Computed values

When one nitrogen atom introduced into the amorphous W64B20N16 structure (mean over cells, no tunneling) is calculated with r²SCAN + harmonic transition-state theory (remark: not checked against measurements; a site's energy may be too low, if the glass itself settled; a most stable site has a host atom moved to another place, and a lower one may have been missed; a cell of the glass isn't fully settled; the settled glass's own saddles weren't calculated, which makes the barrier unsure; exchange with the host's own atoms wasn't searched, and may be easier; for H in metallic glasses such barriers are mostly above the measured ones; a learned potential made the glass; may be off by several orders of magnitude), the base-10 logarithm of the diffusivity in m²/s at 25 °C is -48.4, the base-10 logarithm of the diffusivity in m²/s at 100 °C is -40.0 and the base-10 logarithm of the diffusivity in m²/s at 400 °C is -25.2.
We ran r²SCAN + harmonic transition-state theory on diffusion of interstitial I in orthorhombic titanium silicide TiSi in Pnma (at rest I takes a site of Si and pushes that atom out, in the slowest direction, along [010]) (remark: not checked against measurements; the lowest interstitial has a host atom off its site, which may take a high barrier to reach; in the undisturbed crystal it would dissolve less, bind to vacancies much more strongly and perhaps move faster; the small cell strains the interstitial, raising its energy; the small cell strains the saddle, raising its energy; one saddle of the network is mostly a move of host atoms, with an assumed prefactor; most of the impurity would be trapped at vacancies, so a measured diffusivity would be lower) and found that its log10 diffusivity (m²/s, T = 100 °C) is -41.9, its log10 diffusivity (m²/s, T = 400 °C) is -26.3, its log10 diffusivity (m²/s, T = 800 °C) is -19.2, its apparent activation energy of the diffusion coefficient at 400 °C is 2.58 eV and its base-10 logarithm of the Arrhenius prefactor for diffusion in m²/s at 400 °C is -7.1.